We ran LC-ωPBE-D3(BJ)/SMD//B3LYP-D4 with no outer waters on the aqueous conversion of [In(C3H3O4)(H2O)5]²⁺ (octahedral, singlet, ligand bound by 1 carboxyl O, protonated at carboxyl O) to [In(C3H3O4)(H2O)4]²⁺ (octahedral, singlet, ligand bound by 2 carboxyl O, protonated at carboxyl O) (balanced by liquid water; ligand, in any protonation state: malonate) (remark: not checked against measurements) and found that its standard-state Gibbs free energy change (25 °C) is 6.8 kJ mol⁻¹.